DFT (r2SCAN) predicts that rhombohedral HfV(PO₄)₃ [R-3, no. 148] has a density ρ of 3.67 g/cm3, an energy relative to competing phases of 32 meV per atom and an atomization energy per atom of 5.92 eV/atom.